Simulation summary

* NaRhSi (Pnma): r2SCAN formation energy -0.50 eV/atom
* Li2MnS3 (C2/m): r2SCAN+rVV10 formation energy -1.16 eV/atom
* Hg2TeSe (P-4m2): r2SCAN+rVV10 formation energy -0.18 eV/atom
* PbPdF4 (I4/mcm): PBE formation energy -1.79 eV/atom